Calculated properties

## rhombohedral In3Ga3PAs5 (R3)
rMGGAC results
median energy of the optical transitions: 4.812 eV

## ZrMoWO8 (Cc)
B3PW91 results
median energy of the optical transitions: 8.902 eV

## orthorhombic TeO2 (Pmc21)
rev-vdW-DF2 results
median energy of the optical transitions: 5.707 eV

## orthorhombic Ba3SiS3O2 (Cmm2)
DFT (PBEsol) results
median energy of the optical transitions: 6.433 eV